{"formula": "Ba4Pd4Li3AgZn4", "sg": "R3m, rhombohedral", "xc": "PET-OMat-S (machine-learned potential)", "B_0 [GPa]": 36}
{"formula": "ScRu2", "sg": "Fd-3m, cubic", "xc": "HISS", "B_0 [GPa]": 216}
{"formula": "pyrite IrS2", "xc": "LDA", "B_0 [GPa]": 198}
{"formula": "LaIrCu", "sg": "Imma", "xc": "PET-MAD-S 1.6 (machine-learned potential)", "B_0 [GPa]": 127}